RbRh2P2 (space group I4/mmm) | r2SCAN+rVV10 | density: 5.69 g/cm³ | energy above competing phases: -99 meV/atom | cohesive energy: 4.75 eV/atom | states at Fermi level: 0.27 per eV per atom
hexagonal Cu5Yb (space group P6/mmm, #191) | r2SCAN meta-GGA | density: 9.39 g/cm³ | energy above competing phases: -39 meV/atom | cohesive energy: 3.75 eV/atom | states at Fermi level: 0.64 per eV per atom
cubic CdCa3S4 (space group Pm-3m, #221) | r2SCAN+rVV10 | density: 3.38 g/cm³ | energy above competing phases: 29 meV/atom | cohesive energy: 4.57 eV/atom
tetragonal lanthanum oxyiodide (space group P4/nmm, #129) | r2SCAN+D4 | density: 5.83 g/cm³ | energy above competing phases: -180 meV/atom
orthorhombic Rh5Ra2B4 (space group Fmmm, #69) | r2SCAN meta-GGA | density: 9.79 g/cm³ | energy above competing phases: 44 meV/atom | cohesive energy: 5.38 eV/atom | states at Fermi level: 0.44 per eV per atom
orthorhombic RuLa3 (space group Pnma, #62) | DFT (PBE) | density: 6.94 g/cm³ | energy above competing phases: -1 meV/atom | cohesive energy: 5.08 eV/atom | states at Fermi level: 1.20 per eV per atom
triclinic GaBiRbF7 (space group P-1, #2) | r2SCAN meta-GGA | density: 5.27 g/cm³ | energy above competing phases: 34 meV/atom | cohesive energy: 4.03 eV/atom
monoclinic CsCuO2H2 (space group P21/c, #14) | r2SCAN+rVV10 | density: 4.08 g/cm³ | energy above competing phases: 60 meV/atom | cohesive energy: 3.66 eV/atom